Calculated properties

ordered MgGe$_{0.5}$Si$_{0.5}$N$_2$ (space group #31) by HSE06 => theoretical band gap 3.97 eV
Nb$_2$FeSi$_3$ (space group #194) by HSE06 => theoretical band gap 0.00 eV
CaIn$_2$F$_8$ (space group #12) by HSE06 => theoretical band gap 6.90 eV
PbNp2Br8 (space group C2/m) by HSE06 => theoretical band gap 3.08 eV